Y2Co3Ge [P63/mmc], (10-10) surface plane, 9.0 Å film by HSE06 (remark: doubtful: it includes the strain energy of another functional's geometry) => surface energy γ -0.50 J m⁻²